a-In-Zn-O (cation ratio In:Zn = 1:1), In atom (bonded to 5 O and 1 H; to 6 O without the defect; 2.13 Å from the defect) at an O vacancy holding one H (charge +1; as H on metal; the missing O was bonded to 2 In and 2 Zn; nearest metals Zn at 1.9 Å, In at 2.1 Å, In at 2.2 Å, Zn at 2.3 Å and Zn at 3.0 Å) / LAK on r2SCAN geometries (remark: such values missed their lab check, which had only other elements; a learned potential made the glass; the sign means little, as η is near 1) / ¹¹⁵In nuclear quadrupole coupling constant (C_Q) 143 MHz
bare rutile SnO2(110), ordered monolayer of the carboxylic acid C9H18O2 (R-COOH → RCOO* + H*, R = octyl, H* on a surface anion), 2.33 molecules per nm², 1 per cell / rev-vdW-DF2 (remark: this kind of calculation missed its lab check; sensitive to the slab's thickness) / SAM thickness (uncoated surface's top atom to molecules' top atom, H atoms excluded) 6.3 Å
m-hafnium oxide, Zr_Hf-Ti_Hf pair, charge +1, spin 1/2, about C1 symmetry, nucleus: O with 1 Ti at 1.88 Å and 2 Hf at 2.16 to 2.21 Å, 2.59 Å from the atom with the most spin / HSE06 / isotropic ¹⁷O hyperfine constant A_iso -15.0 MHz / anisotropic part b of the ¹⁷O hyperfine interaction (A∥ = a_iso + 2b) -15.0 MHz / nuclear quadrupole coupling constant of ¹⁷O -2.06 MHz / electric field gradient asymmetry parameter 0.81 / site spin magnetisation (Voronoi-cell integration) 0.089 electrons / net s-electron spin within the atom's projector augmented-wave sphere 0.003 electrons
bare β-Ga2O3(010), ordered monolayer of the phosphonic acid C6H7O3P (R-PO(OH)2 → RPO3H* + H*, R = phenyl, H* on a surface anion), 1.46 molecules per nm², 1 per cell / rev-vdW-DF2 (remark: not checked against measurements; the uncoated surface has a lower, rebuilt form; protons moved, so the layer isn't quite the equation's product) / energy change per molecule on reaction of the gas with the uncoated surface (negative if energy is released) -4.44 eV / grafting energy per unit area from the vapour onto the ungrafted surface (negative = favourable) -6.5 eV/nm²
amorphous Ga-Zn oxide (Ga:Zn = 2:1), O atom (bonded to 2 Ga and 1 Zn; 3.11 Å from the defect) at an O vacancy holding one H (charge +1; as H on metal; the missing O was bonded to 3 Ga; nearest metals Ga at 1.6 Å, Ga at 2.7 Å, Ga at 3.2 Å, Ga at 3.4 Å and Zn at 3.4 Å) / LAK on r2SCAN geometries (remark: such values missed their lab check; a learned potential made the glass; the sign means little, as η is near 1) / ¹⁷O quadrupolar coupling constant C_Q -4.80 MHz
4H-silicon carbide, Si_C-F_C pair, 4H polytype, charge -1, on the C site with 4 Si at 1.89 Å, atom: C with 4 Si at 1.83 to 1.90 Å, 3.9 Å from the defect / PBEsol ΔSCF on r2SCAN geometries (remark: such values missed their lab check) / C 1s BE shift referenced to the same crystallographic site in the pristine host -0.68 eV / C 1s core-level shift with respect to the site-averaged pristine bulk value -0.71 eV
a-La2Si2O7, reaction Si-O + NH3 → Si-NH2 + H-O of one molecule with one Si-O bond, transition state, 1.71 Å bond chosen as representative, attacked SiO_4 site, leaving O bound to 2 Si and 1 La at 88° and 127° to the reacting bond / r2SCAN+rVV10 (remark: a learned potential made the glass; other bonds change too; the highest of 2 saddles; a higher saddle may lie on the way) / separation between the Si under attack and the departing O 3.35 Å / interatomic distance from the attacked Si center to the N of the reacting molecule 1.77 Å / distance between the N of the molecule and the transferred H 2.62 Å / distance d(O–H) between the leaving and transferred atoms 0.97 Å
α-alumina, La_Al-Ge_Al pair, lowest formation energy configuration for each q / r2SCAN (remark: the supercell may bias an open shell's anisotropy; not checked against measurements) / minimum principal component of the elastic dipole tensor, charge state +2, Fermi level at the valence band maximum (positive for expansion) 29.8 eV / P2 (principal elastic dipole components ordered P1 ≤ P2 ≤ P3, positive = expansive), q = +2, EF = E_VBM 31.7 eV / maximum eigenvalue of the elastic dipole tensor Pij for q = +2 and EF = E_VBM (positive = expansive) 34.2 eV
Li+Al co-substituted rocksalt ZnO (cation-site fractions: 16.7% Li, 16.7% Al), stress-free, Zn32Li8Al8O48 SQS supercell, one configuration / LDA (remark: the same calculation in HSE06 missed its lab check) / calculated bandgap energy (counting any defect levels) 1.83 eV
CuAu-type InGaAs2, Cr_Ga center, total magnetic moment 3 μB for q = 0 and 4 μB for q = -1 / HSE06 + one-dimensional multiphonon theory (remark: from an extrapolated curve; other routes probably dominate; such values missed their lab check badly, and real capture can be far faster) / direct NMP hole capture cross section, 300 K, charge state -1 7e-15 cm² / direct NMP hole capture cross section, 150 K, charge state -1 1.3e-15 cm² / direct NMP hole capture cross section, 450 K, charge state -1 1.4e-14 cm² / hole trapping coefficient at 300 K via direct multiphonon emission, trap charge state -1 prior to capture 1.2e-07 cm³/s / thermal activation energy of σp near 300 K, hole capture by the defect in charge state -1 0.05 eV
Si(100)-(2×1), with one OH and one H on each dimer, and every OH on the same side of the row, band of the Si-O stretch of OH bonded to Si (3 modes per cell) at the reacting site before the step O-H* + HfCl4 → O-HfCl3* + HCl, 1.2 nm² cell / PBEsol / mean harmonic wavenumber weighted by IR intensity 802 cm-1
bare (110)-oriented copper surface, surface Cu atom (bonded to 7 Cu, and to N of the adsorbate; 0.1 Å above the adsorbate-free surface's top heavy atom; one of 4 alike) beside the adsorbed product of the step N2H4 → NH2* + NH2* (N2H4 dissociates at its N-N bond), surface coverage 0.93 nm⁻² / r2SCAN ΔSCF on r2SCAN+rVV10 geometries (remark: the product may have lower forms) / binding energy of the Cu 2p3/2 photoemission line (zero at the Fermi level, calibrated using one measured line) 932.30 eV / Cu 2p3/2 binding energy shift relative to the substrate peak -0.51 eV / Cu 2p3/2 XPS shift due to initial-state effects, measured from the substrate's own peak -0.44 eV / final-state contribution to the Cu 2p3/2 core-level shift relative to the substrate peak -0.07 eV
single Br-for-Si substitution in the surface plane of TiSi(210) with mixed Si/Ti termination, axes b < c < a, Br relaxes off the site / BEEF-vdW on rescaled rev-vdW-DF2 geometries (remark: the same calculation in rev-vdW-DF2 missed its lab check on pure metals) / ΔE for host + HBr(g) → host with Br replacing one Si + ½ H2(g) + Si(s) -0.49 eV / segregation energy E_seg with respect to the same type of site at a depth of 5.0 Å (negative if this site is favoured) -3.88 eV
crystalline GaSb (F-43m) containing 6.25 Si_Sb impurities per hundred Sb sites (1.1×10²¹ cm⁻³), neutral dopants in a periodic supercell, lattice constants fixed at the undoped r2SCAN+rVV10 values, without SOC / r2SCAN (remark: the same calculation in HSE06 missed its lab check) / ΔEBM (pristine host, rigid-band model, equal hole density) 0.711 eV / optical mass m_opt of the pristine host in the rigid-band approximation (RBA) at equivalent hole doping 0.348 m₀ / unscreened plasma energy of the undoped host in the rigid-band approximation at the same hole concentration 2.09 eV
dissociation of adsorbed CH3NCH2 into adsorbed CH3NCH and H on the Co/Si-terminated CoSi2(110) surface / optB88-vdW//rev-vdW-DF2 (remark: not checked against measurements) / energy of reaction with all species adsorbed separately 0.20 eV
cubic germanium in Fd-3m, no. 227, interstitial He at the perfect screw dislocation, Burgers vector 1/2⟨110⟩, line along ⟨110⟩, core structure: glide set, reconstructed with a double period, one defect per 16.1 Å of line / r2SCAN / shortest interatomic distance to He at the core in charge state 0 2.80 Å / q_Löwdin(He) at the dislocation core, defect charge q = 0 0.03 e / separation between the most favourable binding site and the centre of the dislocation core in charge state 0 2.1 Å / percentage excess in Voronoi volume, in the pristine core, at its preferred site in charge state 0 3.5 %
Ti(N(CH3)2)2Cl2 adsorbed on Al-terminated Al3Ti(110) precovered with 8.6 Cl per nm², 1.4 nm² cell / optB88-vdW//rev-vdW-DF2 (remark: the same calculation in rev-vdW-DF2 missed its lab check on clean surfaces; the surface itself rearranges; may include a further rebuilding of the surface; the layer is metastable) / adsorbate binding energy (negative = attractive) -0.89 eV
α-cristobalite SiO2(101) slab with 4.9 single Si–OH groups per square nanometer of surface, reaction O-Ta(NMe2)4* → O-Ta(NMe2)2(NMeCH2)* + HNMe2 (hydrogen transfer between ligands; following O-H* + Ta(NMe2)5 → O-Ta(NMe2)4* + HNMe2; the grafted Ta is bonded to one O of the surface), simulation cell of area 1.63 nm² / transition-state theory on HSE06-D3(BJ)//r2SCAN+rVV10 (remark: not checked against measurements; a lower path may exist) / log₁₀(k/s⁻¹) for barrier crossing at 100 °C -6.2 / log₁₀(k/s⁻¹) for barrier crossing at 200 °C -2.2 / log₁₀(k/s⁻¹) for barrier crossing at 300 °C 0.5 / log₁₀(k/s⁻¹) for barrier crossing at 400 °C 2.3
layered hexagonal (held flat) AlN with Mg on 16.7% of the cation sites and Si on 16.7% of the cation sites, clamped to the wurtzite phase's (0001) plane at +2% biaxial strain, one quasi-random Al32Mg8Si8N48 cell / r2SCAN (remark: not checked against measurements) / energy difference from the wurtzite film, E − E_film(wurtzite) 307.3 meV per formula unit
cadmium telluride, Sn_Cd center / HSE06 (remark: a further charge may be stable) / upper limit of the stable charge-state range 2 e / minimum stable charge q_min 0.00 e
cubic scandium oxide in Ia-3, no. 206, Pd_i center / r2SCAN with HSE06 band edges (remark: a further charge may be stable; a lower state may be missing) / upper limit of the stable charge-state range 4 e / minimum stable charge q_min 0.00 e
cubic yttrium oxide in Ia-3, no. 206, V_O-Ge_Y pair, charge -1, on the Y site with 6 O at 2.25 to 2.33 Å, atom: Y with 5 O at 2.13 to 2.38 Å, 2.4 Å from the defect / PBEsol ΔSCF on r2SCAN geometries (remark: such values missed their lab check, which had only other elements) / Y 3d BE shift referenced to the same crystallographic site in the pristine host -0.37 eV / Y 3d core-level shift with respect to the site-averaged pristine bulk value -0.40 eV
wurtzite-type AlN with gallium substituted on 4.17% and lanthanum on 4.17% of the cation sites, cell relaxed to zero stress, single Al44Ga2La2N48 SQS, all units switched together via the layered hexagonal phase / r2SCAN+rVV10 / average anion displacement during polarization switching, measured against the cations 1.193 Å / anion effective charge Z_eff averaged over its displacement -2.96 e
cubic diamond (carbon), Na_C center, charge -1, spin 1, about C2v symmetry, nucleus: C with 4 C at 1.52 to 1.55 Å, 2.24 Å from the atom with the most spin, mean of 2 alike / DD-PBE0 on HSE06 geometries / isotropic ¹³C hyperfine coupling constant 21.2 MHz / dipolar ¹³C hyperfine coupling constant T (A∥ = a_iso + 2T) 2.39 MHz / site spin magnetisation (Voronoi-cell integration) 0.039 electrons